Q: What does DFT-r2SCAN give for ZrMo2O8 (C2/c)?
A: The average distance between Mo and its 5 nearest neighbours is 1.875 Å.

Task: estimate the DFT-r2SCAN result for Ta4Mo2C5 (C2).
Answer: average distance between Mo and its 5 nearest neighbours 2.199 Å and average distance between Ta and its 5 nearest neighbours 2.186 Å